Calculated properties

We ran DFT-PBEsol on Cu7 In4 Pd1 in P-3m1, No. 164 (+1% uniaxial strain along [11-20], other dimensions held) and found that its near-Fermi-level density of states (DOS, window half-width ≈ 0.4 eV) is 0.234 states/eV per atom, its strain energy is 0.569 meV/atom and its σ_uniaxial (tensile > 0) is 1.582 GPa. When wurtzite CdS in P63mc is calculated with HSE06@PBE, the calculated band gap is 2.11 eV. Measurements on it find a band gap of 2.45 eV (wurtzite). We ran revTPSS on Ca1 O6 Ru2 Sn1 in R32, No. 155 (remark: doubtful: it includes the strain energy of another functional's geometry) and found that its E_form is -1.37 eV/atom. We ran DFT-PBEsol on Ba1 O6 Sr1 Ti2 in Cm, No. 8 (+0.8% biaxial strain in the (010) plane) and found that its average volume per atom is 12.5 Å^3/atom.